First-principles data

crystal; case; method; remark; result
amorphous In-Ga-Zn oxide (In:Ga:Zn = 5:1:6); "H atom (neighbours Zn at 1.60 Å (which has 3 O), Zn at 1.69 Å (4 O); nearest O at 2.27 and 2.57 Å) at an O vacancy holding one H (charge 0; as H on metal; the missing O was bonded to 2 In and 2 Zn; nearest metals In at 1.8 Å, In at 2.0 Å, In at 2.5 Å, Zn at 2.5 Å and Zn at 2.8 Å)"; HSE06 on r2SCAN geometries; "a learned potential made the glass; it may ionize in a larger cell; this form is never the stable one in HSE06"; site-projected s spin magnetisation (PAW sphere) 0.015 electrons
Be-doped rock-salt MgO (4 Be replacing Mg in 16 formula units); -2% equibiaxial strain in the (111) film plane, single quasirandom cell in space group P1, a ≤ b ≤ c in the pseudocubic frame; DFT (PBEsol); "the same calculation in r2SCAN+rVV10 missed its lab check; for one orientation of the dopants; r2SCAN+rVV10 missed a lab check of how strain shifts anatase's soft mode"; "soft TO mode frequency for E ∥ a 404 1/cm; ω_soft (E ∥ b) 404 1/cm; soft-mode frequency along the c axis 417 1/cm; soft-mode fraction of the ionic dielectric tensor component ε_ion,aa 0.08; proportion of the ionic dielectric response along b arising from the soft phonon 0.16; soft-mode share of the c-axis lattice permittivity 0.13"